DFT results

Q: What does r2SCAN + transition-state theory with r2SCAN vibrations give for ScSi in No. 63 (0.2 at.% excess Si) (remark: this method missed its lab check on diffusion in compounds; a lower path may exist)?
A: The local Arrhenius slope −kB ∂ln D/∂(1/T) at 300 °C for net-transport, non-tracer D of Sc along c is 2.13 eV, the log10 D_Sc (cm²/s) at 100 °C, ∥ c, net transport, not tracer is -34.3, the log10 D_Sc (cm²/s) at 300 °C, ∥ c, net transport, not tracer is -24.2, the log10 D_Sc (cm²/s) at 400 °C, ∥ c, net transport, not tracer is -21.4, the D0 of Sc for net transport (not tracer), ∥ c is 3e-06 cm²/s and the ΔV* for Sc diffusion ∥ c (net transport, not tracer) is 1.29 atomic volumes.

Q: What does PBEsol + transition-state theory with r2SCAN vibrations give for Al2Sc in Fd-3m (0.2 at.% excess Al) (remark: the same calculation in r2SCAN missed its lab check on diffusion in compounds; a lower path may exist)?
A: The Ea of the net-transport (non-tracer) diffusivity of Sc at 300 °C is 2.06 eV, the lg D of Sc at 100 °C, mass-transport diffusivity rather than tracer diffusivity, D in cm² s⁻¹ is -31.6, the lg D of Sc at 300 °C, mass-transport diffusivity rather than tracer diffusivity, D in cm² s⁻¹ is -21.9 and the lg D of Sc at 400 °C, mass-transport diffusivity rather than tracer diffusivity, D in cm² s⁻¹ is -19.2.

Q: What does r2SCAN + transition-state theory with r2SCAN vibrations give for ScAl in No. 221 (0.2 at.% excess Al) (remark: this method missed its lab check on diffusion in compounds; a lower path may exist)?
A: The Ea of the net-transport (non-tracer) diffusivity of Sc at 300 °C is 1.71 eV, the lg D of Sc at 100 °C, mass-transport diffusivity rather than tracer diffusivity, D in cm² s⁻¹ is -26.5, the lg D of Sc at 300 °C, mass-transport diffusivity rather than tracer diffusivity, D in cm² s⁻¹ is -18.6, the lg D of Sc at 400 °C, mass-transport diffusivity rather than tracer diffusivity, D in cm² s⁻¹ is -16.3, the pre-exponential factor of the net-transport (not tracer) diffusion coefficient of Sc is 0.0003 cm²/s and the ΔV* for Sc diffusion (net transport, not tracer) is 1.10 atomic volumes.

Q: What does RPBE + transition-state theory with r2SCAN vibrations give for Al3Sc in No. 221 (0.2 at.% excess Al) (remark: the same calculation in r2SCAN missed its lab check on diffusion in compounds; a lower path may exist)?
A: The Ea of the net-transport (non-tracer) diffusivity of Sc at 300 °C is 3.15 eV, the lg D of Sc at 100 °C, mass-transport diffusivity rather than tracer diffusivity, D in cm² s⁻¹ is -43.5, the lg D of Sc at 300 °C, mass-transport diffusivity rather than tracer diffusivity, D in cm² s⁻¹ is -28.6 and the lg D of Sc at 400 °C, mass-transport diffusivity rather than tracer diffusivity, D in cm² s⁻¹ is -24.5.